Calculated properties

Within DFT-r2SCAN, HfMn2Zn3 (P4/mmm) (remark: not the ground state) is found to have a density of 8.706 g/cm³, an average nearest-neighbor distance of 2.678 Å, an a of 3.108 Å, a lattice parameter c of 9.565 Å and a mean distance between the manganese site and the 14 closest atoms of 2.848 Å.